First-principles data

| Crystal | Space group | Method | Formation energy [eV/atom] |
|---|---|---|---|
| ScZr2In | P4/mmm, no. 123 | r2SCAN | -0.3 |